{"formula": "GeNb5Se8", "sg": "C2/m", "xc": "r2SCAN meta-GGA", "volume [Å³/atom]": 20.7}
{"formula": "CsTlMnCl4", "sg": "P21/m", "case": "(11-1) surface plane", "xc": "r2SCAN+U+rVV10", "surface energy [J/m2]": 0.20}
{"formula": "GaZr3N2", "sg": "P63/mmc", "xc": "DFT (PBEsol)", "resistivity at 300 K of a square wire 8 nm wide [μΩ cm]": 78.4}
{"formula": "TlTaTeO6", "sg": "P312", "xc": "HSE06 hybrid DFT", "net magnetic moment [μB/atom]": 0.00}
{"formula": "As4Te3", "sg": "R-3m", "xc": "r2SCAN+rVV10, with independent particles", "film's extinction coefficient k at 193 nm": 1.64, "film's refractive index n at 193 nm": 1.02}
{"formula": "TlCu2TaS4", "sg": "Ama2", "xc": "r2SCAN+rVV10", "density [g/cm³]": 5.89, "energy above competing phases [meV/atom]": 0, "cohesive energy [eV/atom]": 4.65}
{"formula": "Cs2Zn3F8", "sg": "Cmmm", "xc": "r2SCAN meta-GGA", "bulk modulus [GPa]": 79}
{"formula": "ScNiCu2", "sg": "I4/mmm", "xc": "r2SCAN meta-GGA", "formation energy [eV/atom]": -0.25}
{"formula": "SiTe2", "sg": "C2/c", "xc": "r2SCAN's bands fitted to HSE06's (with spin-orbit coupling)", "band gap of the bands used, in HSE06 with spin-orbit coupling [eV]": 1.08}
{"formula": "SrNiIn4", "sg": "Cmcm", "case": "(112) surface plane, without spin polarization", "xc": "r2SCAN meta-GGA", "surface energy [J/m2]": 0.76}
{"formula": "Cu2GaAlSe4", "sg": "I-4", "case": "temperature: 300", "xc": "Boltzmann equation in the hybrid HSE06", "mean lattice thermal conductivity at 300 K by the Boltzmann equation in HSE06 [W/(m K)]": 5.99, "lattice thermal conductivity in its worst direction at 300 K by the Boltzmann equation in HSE06 [W/(m K)]": 5.76, "ratio of the best direction's lattice thermal conductivity to the worst's at 300 K by the Boltzmann equation in HSE06": 1.12, "mean width of the phonons, as a share of their frequency, at 300 K by the Boltzmann equation in HSE06 [%]": 2.03, "share of the lattice thermal conductivity that is tunnelling between modes at 300 K by the Boltzmann equation in HSE06 [%]": 1.74}
{"formula": "Sn5Te6", "sg": "R-3m", "case": "(0001) surface plane", "xc": "r2SCAN meta-GGA", "surface energy [J/m2]": 0.06}